First-principles data

calcium magnesium orthosilicate olivine by B3LYP -> bulk modulus B 104 GPa [experimental value: bulk modulus 113 GPa (monticellite, 300 K)]